PBE+D3(BJ) gives substitutional Cl on the Te site (site 2 of 4) in Sb2SeTe2 in P1, triclinic (1/12 substitution) (remark: doubtful) a substitutional energy of -0.5 eV.
MACE-MPA-0 (machine-learned potential) gives substitutional Al on the Cd site in CdSiCTe in R3m, rhombohedral (1/7 substitution) a substitutional energy of -2.3 eV.
PET-MAD-S 1.6+D3(BJ) (machine-learned potential) predicts that substitutional Se on the S site in demicheleite-(Br) (BiSBr) (1/8 substitution) has a substitutional energy of 0.2 eV.
PBE predicts that Sb substituting for Pb in rock-salt PbSe in Fm-3m (1 in 16) (remark: doubtful) has a substitutional energy of 1.2 eV.